Formula  Case  Method  Remark  κph (T = 300 K, n_def = 1 × 10²¹ cm⁻³) [W/(m K)]
4H-silicon carbide  point defect F_C, 4H polytype, hexagonal (h) C site, charge +1, F relaxed off the site, no free-carrier scattering, averaged over directions  PBEsol (partly with r²SCAN force constants) + T-matrix and Boltzmann transport  the same calculation in r2SCAN missed its lab check on dopants that give free carriers; the defect's scattering is probably a little low; rough, as it's largely extrapolated to long waves; from a small supercell, whose images affect the defect strongly; rough, as an atom is too loosely held to be harmonic  48.8